Q: What does DFT-r2SCAN give for SrAl₂ZrO₆ (space group P-1, #2)?
A: The net spin moment is 0.00 μB/atom.